First-principles data

Q: What does non-spin-polarized r2SCAN+rVV10//rev-vdW-DF2 give for the decomposition of surface-bound NHN to surface-bound NH and nitrogen adatom on Ir(100) (remark: the same calculation in rev-vdW-DF2 missed its lab check; these minima needn't be the lowest)?
A: The intrinsic forward barrier from the minimum immediately before the transition state is 0.560 eV and the E<sub>a</sub>,rev from the local minimum directly following the TS is 0.774 eV.

Q: What does non-spin-polarized r2SCAN+rVV10//rev-vdW-DF2 give for the reaction SiH* → H* + Si* on Pt(111) (remark: the same calculation in rev-vdW-DF2 missed its lab check; these minima needn't be the lowest)?
A: The intrinsic forward barrier from the minimum immediately before the transition state is 0.837 eV and the E<sub>a</sub>,rev from the local minimum directly following the TS is 0.669 eV.

Task: estimate the non-spin-polarized r2SCAN+rVV10//rev-vdW-DF2 result for the reaction Ta(CO)* → Ta* + CO* on ε-TaN(10-11) (remark: the same calculation in rev-vdW-DF2 missed its lab check; these minima needn't be the lowest).
Answer: intrinsic forward barrier from the minimum immediately before the transition state 0.989 eV and E<sub>a</sub>,rev from the local minimum directly following the TS 0.301 eV

Q: What does non-spin-polarized r2SCAN+rVV10//rev-vdW-DF2 give for the reaction cyclo[CH2CH2CH2CH2CH2CH2CH2CH2]* → cyclo[CH2CH2CH2CH2CH2CH2CH2CH]* + H* on θ-CuAl2(101) (remark: the same calculation in rev-vdW-DF2 missed its lab check; these minima needn't be the lowest)?
A: The intrinsic forward barrier from the minimum immediately before the transition state is 1.410 eV and the E<sub>a</sub>,rev from the local minimum directly following the TS is 0.930 eV.

Task: estimate the non-spin-polarized r2SCAN+rVV10//rev-vdW-DF2 result for the reaction Al(CH2CHCH2)(C2H5)* → Al(CH2CHCH2)* + C2H5* on NiAl(100) (remark: the same calculation in rev-vdW-DF2 missed its lab check; these minima needn't be the lowest).
Answer: intrinsic forward barrier from the minimum immediately before the transition state 0.130 eV and E<sub>a</sub>,rev from the local minimum directly following the TS 0.918 eV

Q: What does non-spin-polarized r2SCAN+rVV10//rev-vdW-DF2 give for the reaction SiHBr3* → SiBr3* + H* on C54-TiSi2(131) (remark: the same calculation in rev-vdW-DF2 missed its lab check; these minima needn't be the lowest)?
A: The intrinsic forward barrier from the minimum immediately before the transition state is 0.086 eV and the E<sub>a</sub>,rev from the local minimum directly following the TS is 0.808 eV.

Task: estimate the non-spin-polarized r2SCAN+rVV10//rev-vdW-DF2 result for the CH<sub>3</sub>CH<sub>2</sub>CH<sub>2</sub>* → CH<sub>3</sub>CH<sub>2</sub>CH* + H* reaction on Mo<sub>5</sub>Si<sub>3</sub>(110) (remark: the same calculation in rev-vdW-DF2 missed its lab check; these minima needn't be the lowest).
Answer: intrinsic forward barrier from the minimum immediately before the transition state 0.848 eV and E<sub>a</sub>,rev from the local minimum directly following the TS 0.061 eV